formula; symmetry; case; theory; result
MgHgSe2; P-4m2; -; DFT-r2SCAN; "lowest ω_opt(Γ) (< 0 if imaginary) 36.80 cm⁻¹; direction-averaged lattice contribution to the thermal conductivity at 300 K 1.860 W/m-K; phonon thermal conductivity κ_ph in the plane normal to c at 300 K 2.106 W/m-K; c-axis κ_lat at 300 K 1.367 W/m-K; directionally averaged lattice thermal conductivity at 300 K without isotope scattering 1.883 W/m-K"
Ti2WAl5; Pmmm; -; DFT-PBEsol; lowest ω_opt(Γ) (< 0 if imaginary) 141.2 cm⁻¹
In3Al2P3N2; R3m; -; PET-OMat-S+D3(BJ) (machine-learned potential); lowest ω_opt(Γ) (< 0 if imaginary) 29.57 cm⁻¹
γ-CuTi-type TiAg; -; +2.4% strain along [110], no Poisson relaxation; EAM (force field); lowest ω_opt(Γ) (< 0 if imaginary) 75.19 cm⁻¹